Calculated properties

Crystal, Case, Functional, Remark, ¹¹⁵In quadrupole coupling C_Q (eQV_zz/h) [MHz], Electric field gradient asymmetry parameter
non-crystalline InGaZnO4, "In atom (bonded to 4 O and 2 H; to 5 O without the defect; 1.81 Å from the defect) at an O vacancy holding two H (charge 0; as two H on metals; the missing O was bonded to 3 In and 1 Zn; nearest metals In at 1.8 Å, Zn at 2.0 Å, In at 2.2 Å, In at 2.6 Å and Ga at 3.5 Å)", r2SCAN, "such values missed their lab check, which had only other elements; a learned potential made the glass; includes a lasting rearrangement of the glass", 232, 0.82